Computed values

According to r2SCAN meta-GGA, S on C's site in 4H-SiC in P63mc (4H polytype, charge 0, Cs symmetry) has a mean separation of the defect's sulfur atom from 3 neighbouring silicon atoms of 2.168 angstrom and a net spin magnetic moment of 0 μB.